According to r²SCAN, Pt3Bi2S2 (platinum bismuth sulfide) (I2_13) has a plasma energy ħω_p of 3.02 eV, a root-mean-square Fermi velocity of 6.20 ×10⁵ m/s and a ρ0λ product of 36.0 ×10⁻¹⁶ Ω m².

According to r2SCAN+rVV10, CaCoB (calcium cobalt boride) (P4/nmm) has a plasma energy ħω_p of 1.66 eV, a root-mean-square Fermi velocity of 3.30 ×10⁵ m/s, a ρ0λ product of 65.1 ×10⁻¹⁶ Ω m², a min. plasma freq. of 1.30 eV, a plasma frequency along the direction where it is highest of 1.82 eV and a resistivity–mean free path product along the best axis of 54.7 ×10⁻¹⁶ Ω m².

According to r²SCAN, the Ti-W compound TiW (Pmmn) has a plasma energy ħω_p of 4.00 eV, a root-mean-square Fermi velocity of 3.13 ×10⁵ m/s, a ρ0λ product of 10.7 ×10⁻¹⁶ Ω m², a min. plasma freq. of 3.04 eV, a plasma frequency along the direction where it is highest of 5.30 eV and a resistivity–mean free path product along the best axis of 6.23 ×10⁻¹⁶ Ω m².

According to r2SCAN+rVV10, Rb4InGe3Br12 (Im-3m) has a plasma energy ħω_p of 1.87 eV, a root-mean-square Fermi velocity of 6.80 ×10⁵ m/s and a ρ0λ product of 97.2 ×10⁻¹⁶ Ω m².

At the r²SCAN level, Ni4As3Se5 (R3) shows a plasma energy ħω_p of 2.36 eV, a root-mean-square Fermi velocity of 2.97 ×10⁵ m/s, a ρ0λ product of 28.5 ×10⁻¹⁶ Ω m², a min. plasma freq. of 2.20 eV, a plasma frequency along the direction where it is highest of 2.65 eV and a resistivity–mean free path product along the best axis of 23.8 ×10⁻¹⁶ Ω m².

At the r²SCAN level, the Zr-Rh-Ga compound Zr2RhGa8 (P4/mmm) shows a plasma energy ħω_p of 5.20 eV, a root-mean-square Fermi velocity of 7.52 ×10⁵ m/s, a ρ0λ product of 14.5 ×10⁻¹⁶ Ω m², a min. plasma freq. of 3.75 eV, a plasma frequency along the direction where it is highest of 5.79 eV and a resistivity–mean free path product along the best axis of 11.8 ×10⁻¹⁶ Ω m².

According to r²SCAN, the Ni-Cu compound NiCu6 (R-3m) has a plasma energy ħω_p of 6.64 eV, a root-mean-square Fermi velocity of 7.44 ×10⁵ m/s, a ρ0λ product of 8.49 ×10⁻¹⁶ Ω m², a min. plasma freq. of 6.34 eV, a plasma frequency along the direction where it is highest of 6.79 eV and a resistivity–mean free path product along the best axis of 8.21 ×10⁻¹⁶ Ω m².

According to r²SCAN, vanadium aluminum carbide (R-3m) has a plasma energy ħω_p of 2.80 eV, a root-mean-square Fermi velocity of 2.02 ×10⁵ m/s, a ρ0λ product of 14.2 ×10⁻¹⁶ Ω m², a min. plasma freq. of 2.12 eV, a plasma frequency along the direction where it is highest of 3.09 eV and a resistivity–mean free path product along the best axis of 11.6 ×10⁻¹⁶ Ω m².

According to r²SCAN, the Ba-Sr-In compound Ba5SrIn6 (Immm) has a plasma energy ħω_p of 1.18 eV, a root-mean-square Fermi velocity of 3.25 ×10⁵ m/s, a ρ0λ product of 128 ×10⁻¹⁶ Ω m², a min. plasma freq. of 1.13 eV, a plasma frequency along the direction where it is highest of 1.26 eV and a resistivity–mean free path product along the best axis of 112 ×10⁻¹⁶ Ω m².

According to r²SCAN, La2Pd3Sn4Ge (lanthanum palladium tin germanide) (P-4m2) has a plasma energy ħω_p of 3.84 eV, a root-mean-square Fermi velocity of 5.50 ×10⁵ m/s, a ρ0λ product of 19.7 ×10⁻¹⁶ Ω m², a min. plasma freq. of 3.00 eV, a plasma frequency along the direction where it is highest of 4.20 eV and a resistivity–mean free path product along the best axis of 17.2 ×10⁻¹⁶ Ω m².

According to r²SCAN, V5W6Mo (Immm) has a plasma energy ħω_p of 6.81 eV, a root-mean-square Fermi velocity of 6.99 ×10⁵ m/s, a ρ0λ product of 7.92 ×10⁻¹⁶ Ω m², a min. plasma freq. of 6.55 eV, a plasma frequency along the direction where it is highest of 7.23 eV and a resistivity–mean free path product along the best axis of 7.08 ×10⁻¹⁶ Ω m².

At the r²SCAN level, Mg3Ga8 (C2/m) shows a plasma energy ħω_p of 7.30 eV, a root-mean-square Fermi velocity of 10.7 ×10⁵ m/s, a ρ0λ product of 10.4 ×10⁻¹⁶ Ω m², a min. plasma freq. of 6.78 eV, a plasma frequency along the direction where it is highest of 7.74 eV and a resistivity–mean free path product along the best axis of 9.29 ×10⁻¹⁶ Ω m².

According to r²SCAN, the Ti-Nb-V compound TiNb3V8 (P3m1) has a plasma energy ħω_p of 2.48 eV, a root-mean-square Fermi velocity of 1.69 ×10⁵ m/s, a ρ0λ product of 14.8 ×10⁻¹⁶ Ω m², a min. plasma freq. of 2.25 eV, a plasma frequency along the direction where it is highest of 2.59 eV and a resistivity–mean free path product along the best axis of 13.5 ×10⁻¹⁶ Ω m².

At the r²SCAN level, the Ni-Pd-Pt compound Ni4Pd3Pt2 (C2/m) shows a plasma energy ħω_p of 4.83 eV, a root-mean-square Fermi velocity of 3.85 ×10⁵ m/s, a ρ0λ product of 11.3 ×10⁻¹⁶ Ω m², a min. plasma freq. of 4.49 eV, a plasma frequency along the direction where it is highest of 5.04 eV and a resistivity–mean free path product along the best axis of 10.5 ×10⁻¹⁶ Ω m².

At the r²SCAN level, the Y-Au compound Y6Au5 (Immm) shows a plasma energy ħω_p of 3.16 eV, a root-mean-square Fermi velocity of 3.83 ×10⁵ m/s, a ρ0λ product of 20.4 ×10⁻¹⁶ Ω m², a min. plasma freq. of 2.41 eV, a plasma frequency along the direction where it is highest of 3.66 eV and a resistivity–mean free path product along the best axis of 15.7 ×10⁻¹⁶ Ω m².

At the r²SCAN level, the Fe-Ni-Ir compound Fe6Ni5Ir (Cmmm) shows a plasma energy ħω_p of 5.46 eV, a root-mean-square Fermi velocity of 4.27 ×10⁵ m/s, a ρ0λ product of 8.32 ×10⁻¹⁶ Ω m², a min. plasma freq. of 4.96 eV, a plasma frequency along the direction where it is highest of 5.71 eV and a resistivity–mean free path product along the best axis of 7.37 ×10⁻¹⁶ Ω m².

According to r²SCAN, the Sc-Ir-Cu-Al compound Sc3IrCu2Al3 (P-62m) has a plasma energy ħω_p of 3.67 eV, a root-mean-square Fermi velocity of 3.38 ×10⁵ m/s, a ρ0λ product of 13.3 ×10⁻¹⁶ Ω m², a min. plasma freq. of 3.16 eV, a plasma frequency along the direction where it is highest of 4.52 eV and a resistivity–mean free path product along the best axis of 8.22 ×10⁻¹⁶ Ω m².

According to r²SCAN, LaYB12 (P4/mmm) has a plasma energy ħω_p of 5.81 eV, a root-mean-square Fermi velocity of 10.6 ×10⁵ m/s, a ρ0λ product of 15.6 ×10⁻¹⁶ Ω m², a min. plasma freq. of 5.65 eV, a plasma frequency along the direction where it is highest of 5.89 eV and a resistivity–mean free path product along the best axis of 15.2 ×10⁻¹⁶ Ω m².

At the r²SCAN level, ordered YIn1.5Ga1.5 (Pmmm) shows a plasma energy ħω_p of 6.05 eV, a root-mean-square Fermi velocity of 8.82 ×10⁵ m/s, a ρ0λ product of 12.8 ×10⁻¹⁶ Ω m², a min. plasma freq. of 5.56 eV, a plasma frequency along the direction where it is highest of 6.56 eV and a resistivity–mean free path product along the best axis of 11.0 ×10⁻¹⁶ Ω m².

At the r²SCAN level, the Ca-La-Y compound CaLa7Y4 (P-1) shows a plasma energy ħω_p of 1.83 eV, a root-mean-square Fermi velocity of 2.12 ×10⁵ m/s, a ρ0λ product of 33.4 ×10⁻¹⁶ Ω m², a min. plasma freq. of 1.54 eV, a plasma frequency along the direction where it is highest of 2.17 eV and a resistivity–mean free path product along the best axis of 25.0 ×10⁻¹⁶ Ω m².

At the r²SCAN level, the V-Ni-Al compound VNi2Al3 (P4/mmm) shows a plasma energy ħω_p of 3.64 eV, a root-mean-square Fermi velocity of 4.51 ×10⁵ m/s, a ρ0λ product of 17.6 ×10⁻¹⁶ Ω m², a min. plasma freq. of 2.77 eV, a plasma frequency along the direction where it is highest of 4.01 eV and a resistivity–mean free path product along the best axis of 14.2 ×10⁻¹⁶ Ω m².

At the r²SCAN level, Mg3Pd4Pt3P2 (magnesium palladium platinum phosphide) (Cmmm) shows a plasma energy ħω_p of 4.19 eV, a root-mean-square Fermi velocity of 6.41 ×10⁵ m/s, a ρ0λ product of 18.9 ×10⁻¹⁶ Ω m², a min. plasma freq. of 3.93 eV, a plasma frequency along the direction where it is highest of 4.37 eV and a resistivity–mean free path product along the best axis of 18.0 ×10⁻¹⁶ Ω m².

According to r²SCAN, Ti4Mo2Ga3C3 (C2/c) has a plasma energy ħω_p of 2.73 eV, a root-mean-square Fermi velocity of 3.44 ×10⁵ m/s, a ρ0λ product of 24.9 ×10⁻¹⁶ Ω m², a min. plasma freq. of 1.74 eV, a plasma frequency along the direction where it is highest of 3.22 eV and a resistivity–mean free path product along the best axis of 18.5 ×10⁻¹⁶ Ω m².

According to r²SCAN, the Co-Rh-Ir-Pt compound Co2Rh2IrPt2 (C2/m) has a plasma energy ħω_p of 3.96 eV, a root-mean-square Fermi velocity of 2.75 ×10⁵ m/s, a ρ0λ product of 10.0 ×10⁻¹⁶ Ω m², a min. plasma freq. of 3.67 eV, a plasma frequency along the direction where it is highest of 4.20 eV and a resistivity–mean free path product along the best axis of 9.18 ×10⁻¹⁶ Ω m².